First-principles data

The (110) surface of yttrium zirconium arsenide Y<sub>2</sub>ZrAs<sub>3</sub> [I4/mmm, no. 139] (5.6 Å film) was studied in r²SCAN, where its computed band gap equals 0.00 eV.
The (110) surface of La2YCu3O6 [C2/m] (7.2 Å film) was studied in HSE06, where its computed band gap equals 3.65 eV.